bare Mo(110) facet, reaction MoCl3* → MoCl2* + Cl* (further dissociation; following MoCl5 → MoCl4* + Cl* and then MoCl4* → MoCl3* + Cl*; the grafted Mo is bonded to three Mo of the surface), 1.12 nm² supercell; r2SCAN+rVV10 (remark: not checked against measurements); activation barrier: 0.04 eV; reverse barrier: 0.60 eV